DFT results

When rhombohedral LaCaPTe (R3m) is calculated with SG4 (remark: doubtful), the average electronic part of the relative permittivity is 10.37 and the direction-averaged n(0) is 3.220.
We ran HSE06 on rhombohedral TeO3 (R-3c) (uniaxial strain ∥ [0001]: -0.8%) and found that its me* is 0.54 m0.
When monoclinic Ga3AlS4Br4 (Cm) is calculated with r2SCAN+D3(BJ), the me* is 0.39 m0.
When cubic Co4FeTa (F-43m) (lattice parameters set to HfFeCo4 values) is calculated with GGA-PBEsol, the mean nearest-neighbour distance is 2.469 Å and the average distance from the Ta site to its 16 nearest neighbors is 2.778 Å.